Simulation summary

According to r2SCAN+U, cubic RbNiF3 (Pm-3m) has a formation enthalpy of -2.65 eV atom⁻¹.

At the DFT (r2SCAN) level, Ni₃CoSi₈ (I4/mmm) shows a magnetic moment of 0.00 μB per atom.